{"formula": "Ge₄SnC₃", "sg": "P3m1", "xc": "GFN1-xTB (tight binding)", "atomic volume [Å³ per atom]": 16.0}
{"formula": "CdZn₅Se₆", "sg": "R3m", "xc": "r2SCAN+rVV10", "atomic volume [Å³ per atom]": 23.4}
{"formula": "LuZrSbO₆", "sg": "P312", "xc": "r2SCAN", "atomic volume [Å³ per atom]": 12.9}
{"formula": "LaPt2Ag2", "sg": "Fmmm", "xc": "HSE06", "atomic volume [Å³ per atom]": 21.0}